When the thallium platinum bismuth oxide TlPtBiO₆ in P312, trigonal (+1.6% biaxial strain in (101̄0), no Poisson relaxation) is calculated with r2SCAN, the density of states within about 0.2 eV of the Fermi level is 0.182 states/eV per atom, the energy relative to the unstrained cell is 5.288 meV/atom and the mean in-plane stress, positive in tension is 4.182 GPa. When SeO2 in P42/mbc is calculated with PBE0, the calculated band gap is 5.76 eV. When BiNa₂SbO₄ in C2, monoclinic is calculated with PBEsol, the mean electron mass is 0.38 m_e. When intermetallic MnPt₁₅ in Pm3̄m, cubic is calculated with r2SCAN, the net moment is 0.21 μB/atom.